Calculations on a neutral Ba-site vacancy in sodium barium iridium hydride NaBaIrH6 in F-43m (72-site supercell) with r2SCAN yield a total spin magnetic moment of the cell of 2 μB and a max. atomic spin moment ms of 0.333 μB.